DFT results

LiMg2Sn [I4/mmm] was studied in DFT (r2SCAN), where its hyperbolic bandwidth equals 0.00 eV, its C* equals 8, its L* equals 83, its a* (+ red, − green) equals -4, its yellowness (b*) equals -7 and its minimum plasma frequency over polarization directions equals 4.21 eV.
monoclinic Sr2GeS4 [P21, No. 4] was studied in r2SCANh, where its atomic volume equals 26 Å3/atom.
Within r2SCAN+rVV10, stannite HgCu2SiTe4 [I-42m, No. 121] is found to have a D_calc of 6.53 g/cm3, a formation energy ΔE_cp relative to the most competing phases of -5 meV atom⁻¹ and an E_coh of 3.11 eV/atom. In the lab, HgCu2SiTe4 (I-42m) shows a density of 6.551 g/cm³ (stannite, 300 K, X-ray).
Within DFT (r2SCAN), orthorhombic AlKO2 [Ima2, No. 46] is found to have a D_calc of 2.81 g/cm3.
Within DFT (r2SCAN), tetragonal Pd4CsP3 [P4/mmm, No. 123] is found to have an atomic volume of 20 Å3/atom.
Within r2SCAN with spin-orbit coupling, Au3Hg2Bi [R3m] is found to have a mean spin-splitting energy ⟨ΔE⟩ at E_F (r²SCAN) of 131 meV.
triclinic WSrN3 [P1, No. 1] was studied in DFT (PBEsol), where its D_calc equals 7.40 g/cm3.
Within DFT (PBEsol), monoclinic Zn4MgSrP4 [C2/m, No. 12] is found to have a high-frequency relative permittivity of 12.47, a lowest optical phonon frequency ω_opt(Γ) of 69 cm^-1, a highest Γ-point phonon frequency including LO–TO splitting of 348 cm^-1 and an average polar-mode frequency ⟨ω⟩ of 118 cm^-1.
tetragonal NbB2 [I41/amd, No. 141] was studied in DFT (r2SCAN), where its atomic volume equals 9 Å3/atom.
Within PBEsol, at 300 K with vibrations, Tb2HgTl3 [Cmmm] is found to have an atomic volume at 300 K with phonon contributions (PBEsol) of 25.75 Å3/atom.
orthorhombic PbP2O7 [P212121, No. 19] (compare: mixture) was studied in DFT-LDA, where its V_LDA equals 13.62 Å3/atom and its LDA-calculated formation enthalpy ΔH_f at 0 K equals -2.034 eV/atom.
tetragonal ThBaO3 [P4/mbm, No. 127] was studied in DFT (r2SCAN), where its pressure coefficient of the highest zone-center phonon frequency equals 6.42 cm⁻¹ per GPa, its −∂ln ω/∂ln V of the highest-frequency phonon at Γ equals 1.08, its pressure derivative of the highest Raman-active phonon frequency equals 7.38 cm⁻¹ per GPa, its min. mode Gruneisen parameter at Γ (wavenumbers over 50 cm⁻¹) equals -1.90, its hydrostatic bulk modulus equals 111 GPa and its frequency of the highest optical mode at q = 0 neglecting LO–TO splitting equals 660 cm^-1.
monoclinic TaBiSr2O6 [P21/c, No. 14] was studied in DD-RSH-CAM with spin-orbit coupling, where its calculated VBM–CBM gap equals 3.6 eV.
Within DFT (r2SCAN), monoclinic InAuCl4 [C2/c, No. 15] is found to have a high-frequency relative permittivity of 3.46.
Within r2SCAN+rVV10, LiMg2SbTe [P3m1] is found to have a lowest optical phonon frequency ω_opt(Γ) of 71 cm^-1, a highest Γ-point phonon frequency including LO–TO splitting of 319 cm^-1 and an average polar-mode frequency ⟨ω⟩ of 136 cm^-1.
NbS2Cl2 [Cm] was studied in r2SCAN+rVV10, where its m_h* along the heaviest direction equals 12.67 mₑ, its VB1–VB2 splitting at the VBM equals 0.91 eV, its smallest vertical gap to the next band up among states near the conduction band edge equals 0.32 eV, its minimum splitting between the top two valence bands near the VBM equals 0.39 eV and its average in-plane m_h* equals 5.95 mₑ.
Sr2CaP2 [Cmc21] was studied in DFT (r2SCAN), where its average energy of the polar LO modes equals 31 meV.
Within DFT (r2SCAN), MgAgSb [F-43m] is found to have a net spin moment of 0.0 μB/atom.
rhombohedral Sn2Na2I3Br3 [R3, No. 146] was studied in r2SCAN+rVV10, where its atomic volume equals 36 Å3/atom.
Within r2SCAN+rVV10, orthorhombic BiSeI [Pnma, No. 62] is found to have a ΔE_f of -0.5 eV/atom. Experiment gives it a formation enthalpy of -27.2 kcal/mol (vapour pressure measurement).
Within DFT (r2SCAN), cubic SnPdS [P213, No. 198] is found to have a calculated minimum direct band gap of 0.55 eV.
Within DFT (r2SCAN), LiTbMo2O8 [C2] (remark: without LO-TO splitting) is found to have a highest-frequency Γ mode without LO–TO splitting of 898 cm^-1.
Within DFT (r2SCAN), tetragonal CuPdTbP2 [I-4m2, No. 119] is found to have a D_calc of 8.19 g/cm3, a formation energy ΔE_cp relative to the most competing phases of 87 meV atom⁻¹ and a total density of states (TDOS) at E_F of 0.52 per eV per atom.
monoclinic LaSiP3 [P21/c, No. 14] was studied in Boltzmann equation in r2SCAN, where its average lattice thermal conductivity at 300 K from the Boltzmann transport equation with r2SCAN equals 4.16 W/m-K.